When a C atom (bonded to 3 H and N; one of 4 alike) of intact adsorbed Hf(NEtMe)4 on am-SiO2 with a surface OH concentration of 4.1 per nm² (coverage = 0.69/nm2) is calculated with r2SCAN ΔSCF on r2SCAN+rVV10 geometries (remark: not checked against measurements; one small patch, and a learned potential made the glass; the surface is metastable, as it has a lower form; at best metastable, as a reacted form is lower), the core-level C 1s binding-energy shift (relative to C bonded to 3 H and N in gaseous Hf(NEtMe)4, a mean over 4 such atoms) is 0.07 eV, the initial-state part of the C 1s shift (relative to C bonded to 3 H and N in gaseous Hf(NEtMe)4, a mean over 4 such atoms) is 0.55 eV and the final-state (screening) part of the C 1s shift (relative to C bonded to 3 H and N in gaseous Hf(NEtMe)4, a mean over 4 such atoms) is -0.48 eV. When a C atom (in C10H24N3W; bonded to 3 H and C; one of 6 alike) of the adsorbed product of the step O-H* + W(NtBu)2(NMe2)2 → O-W(NtBu)2(NMe2)* + HNMe2 on hydroxylated α-Al2O3(0001), with 15.3 bridging OH per nm² (coverage 0.73 per nm²) is calculated with r2SCAN ΔSCF on r2SCAN+rVV10 geometries (remark: not checked against measurements; the product may have lower forms), the core-level C 1s binding-energy shift (relative to C bonded to 3 H and C in gaseous W(NtBu)2(NMe2)2) is -1.29 eV, the initial-state part of the C 1s shift (relative to C bonded to 3 H and C in gaseous W(NtBu)2(NMe2)2) is -0.57 eV and the final-state (screening) part of the C 1s shift (relative to C bonded to 3 H and C in gaseous W(NtBu)2(NMe2)2) is -0.72 eV.